[r2SCAN meta-GGA] YNiCu intermetallic (space group Pmma) (remark: −2.32 eV on another face): r²SCAN adsorption energy of CO = -1.86 eV
[r2SCAN+rVV10] iron indium aluminum antimonide (FeIn3Al8Sb12) (space group P1): shear modulus = 27 GPa, modulus of elasticity = 68 GPa
[r2SCAN+U+rVV10] copper cobalt oxide (Cu2CoO4) (space group Fd-3m), (311) facet: surface energy = 1.53 J/m2
[r2SCAN meta-GGA] magnesium manganese tungsten oxide (Mg2MnWO6) (space group R3), (11-20) facet (remark: with the H2O split): adsorption energy of H2O at a cation site = -2.34 eV, E_ads(CO) − E_ads(H2O) on a metal or metalloid ion = 1.88 eV
[r2SCAN meta-GGA] TiCoNi2 intermetallic (space group Amm2): net spin moment = 0.23 μB/atom
[r2SCAN meta-GGA] hafnium zirconium germanide (Hf3Zr2Ge3) (space group Cmcm): density = 10.08 g/cc, formation energy with respect to competing phases = 11 meV atom⁻¹, E_coh = 6.09 eV per atom, N(E_F) = 0.43 per eV per atom
[r2SCAN meta-GGA] Y2Si4CN6 (space group P2_1/c): E_form = -1.41 eV per atom
[HSE06 hybrid DFT] lithium yttrium sulfide (Li5YS4) (space group P2/m): calculated direct gap E_g^dir = 3.48 eV, calculated band gap with SOC = 3.45 eV
[r2SCAN meta-GGA] bismuth manganese gallium sulfide (Bi7MnGa16S32) (space group I4): shear modulus = 20 GPa, modulus of elasticity = 47 GPa
[r2SCAN meta-GGA] CsCl-type ZrRh: E_form = -0.79 eV per atom
[r2SCAN+U] CaLaCrTiO6 (space group Pc): net spin moment = 0.00 μB/atom
[r2SCAN meta-GGA] strontium cobalt nitride (SrCoN) (space group P4_2/mmc): atomic volume = 16.9 Å3/atom
[r2SCAN meta-GGA] gadolinium iridium germanide (GdIrGe) (space group Pnma): density = 12.27 g/cc, formation energy with respect to competing phases = -22 meV atom⁻¹, E_coh = 5.94 eV per atom, N(E_F) = 0.39 per eV per atom
[r2SCAN meta-GGA] calcium mercury oxide (CaHgO2) (space group R-3m): atomic volume = 17.2 Å3/atom
[r2SCAN+rVV10] CuBe2GaS4 (space group I-4): atomic volume = 16.2 Å3/atom
[r2SCAN meta-GGA] zirconium gallium carbide (Zr4GaC2) (space group P6_3/mmc), (10-11) facet: surface energy = 1.92 J/m2